First-principles data

## amorphous HfO2 with 6.7 OH/nm², reaction O-H* + HfCl4 → O-HfCl3* + HCl at a full inhibitor layer of ethanethiol (bound by EtSH + OH* → C2H5S* + H2O; 3.3 per nm²), 1.19 nm² cell, gas at 10 Pa
transition-state theory on optB88-vdW//r2SCAN+rVV10 results
remark: not checked against measurements; from a constrained structure, not a true saddle; one patch of a glass that a learned potential made; with estimated vibrations
Arrhenius activation energy of the reaction from the adsorbed state at 250 °C: 0.59 eV
log10 of the forward rate constant from the adsorbed state (s⁻¹) at 250 °C: 7.4
log10 of the reaction probability per impingement at T = 250 °C: 0.0

## W(110) (clean surface), reaction HfI4 → HfI3* + I* at a full inhibitor layer of ethanol (bound by EtOH → C2H5O* + ½ H2; 6.7 per nm²), less one molecule per cell,, 1.48 nm² cell, gas at 10 Pa
transition-state theory on r2SCAN+rVV10 results
remark: not checked against measurements; a lower path may exist; from a constrained structure, not a true saddle; the inhibitors move aside, over an unknown barrier; the reference layer relaxed to a lower form; the top may be a constrained point on the way into the layer; with estimated vibrations
Arrhenius activation energy of the reaction from the adsorbed state at 250 °C: 0.09 eV
log₁₀ of the Arrhenius prefactor for the surface reaction starting from the adsorbed state, in s⁻¹, at 250 °C: 12.9
log10 of the forward rate constant from the adsorbed state (s⁻¹) at 250 °C: 12.1
log10(k_rev/s⁻¹) at 250 °C: 10.2
log10 of the site-normalised forward rate (s⁻¹) at 250 °C, reverse step neglected: 2.6